According to vdW-DF3-opt1, Cs3Au2I [Immm] has a calculated bandgap of 2.66 eV.

At the rVV10 level, monoclinic HfS2Se3TeV2 [Cm, #8] shows a formation energy from the elements of -0.81 eV atom⁻¹.

At the PBEsol level, hexagonal Co5Mo [P-62m, #189] shows a formation energy from the elements of 0.00 eV atom⁻¹.

At the PET-OMAD-S (machine-learned potential) level, orthorhombic AgBaCaCd [Amm2, #38] (remark: without LO-TO splitting) shows a highest phonon wavenumber at q = 0 (without LO–TO splitting) of 144 cm^-1.

According to PET-OMat-S (machine-learned potential), Pb4S3Se [C2/m] has an average volume per atom of 27.8 Å^3/atom.

According to PET-OMat-S (machine-learned potential), GaAl2BAs4 [R3m] has a C44 of 38.68 GPa, a Poisson's ratio from the Hill-averaged bulk and shear moduli of 0.251, a calculated Vickers hardness (empirical relation) of 6.453 GPa, a v_L (polycrystal) of 5.502 km/s, a transverse elastic wave velocity in the polycrystal of 3.172 km/s and a θ_D^el of 378.8 K.

According to PBEsol, hexagonal NiO2Sn [P63/mmc, #194] (remark: not the ground state; doubtful; without LO-TO splitting) has a highest phonon wavenumber at q = 0 (without LO–TO splitting) of 468 cm^-1.

According to LDA, monoclinic AgCs2LiO4Th [Cm, #8] (remark: doubtful) has a direction-averaged hole mass m_h (harmonic mean) of 2.282 m_0.

At the PET-MAD-S 1.6 (machine-learned potential) level, triclinic MoNbW10 [P-1, #2] shows a lowest zone-center optical phonon frequency (negative if imaginary) of 121.4 cm^-1.

At the HSE06 level, TiPtCoAl [F-43m] (remark: not the ground state) shows a lowest zone-center optical phonon frequency (negative if imaginary) of 167.6 cm^-1.

At the r²SCAN level, In4NAs3 [Amm2] (-2.25% biaxial strain in the (001) plane, other dimensions held) shows a lowest zone-center optical phonon frequency (negative if imaginary) of 32.39 cm^-1.

At the vdW-DF3-opt2 level, trigonal ordered Cs0.5Na0.5MgSb [P-3m1, #164] shows a calculated min. direct gap of 1.258 eV.